First-principles data

Within r2SCAN, Ir5 Mn1 Ru2 (space group No. 139) is found to have a Mn 3d PDOS per atom integrated over occupied states of 5.6, a mean energy of the filled manganese 3d states measured from the Fermi level of -2.99 eV, a Ru 4d PDOS per atom integrated over occupied states of 7.1, a mean energy of the filled ruthenium 4d states measured from the Fermi level of -3.39 eV, an Ir 5d PDOS per atom integrated over occupied states of 7.9 and a mean energy of the filled iridium 5d states measured from the Fermi level of -3.69 eV.
K2CdPdO4 (space group P2/m) was studied in r2SCAN, where its K 3p PDOS per atom integrated over occupied states equals 5.9, its occupied K 3p band centre relative to the VBM equals -13.71 eV, its Cd 4d PDOS per atom integrated over occupied states equals 9.9, its occupied Cd 4d band centre relative to the VBM equals -7.13 eV, its Pd 4d PDOS per atom integrated over occupied states equals 7.9 and its occupied Pd 4d band centre relative to the VBM equals -4.25 eV.
Ba1 Br2 O6 (space group No. 43) was studied in r2SCAN, where its Ba 5p PDOS per atom integrated over occupied states equals 6.0, its occupied Ba 5p band centre relative to the VBM equals -9.67 eV, its Br 4p PDOS per atom integrated over occupied states equals 2.5, its occupied Br 4p band centre relative to the VBM equals -5.56 eV, its O 2p PDOS per atom integrated over occupied states equals 4.8 and its occupied O 2p band centre relative to the VBM equals -1.82 eV.
C13H15N3O2 (space group P-1) was studied in r2SCAN+rVV10, where its C 2p PDOS per atom integrated over occupied states equals 2.7, its occupied C 2p band centre relative to the VBM equals -5.41 eV, its H 1s PDOS per atom integrated over occupied states equals 0.6, its occupied H 1s band centre relative to the VBM equals -6.03 eV, its O 2p PDOS per atom integrated over occupied states equals 4.4 and its occupied O 2p band centre relative to the VBM equals -4.70 eV.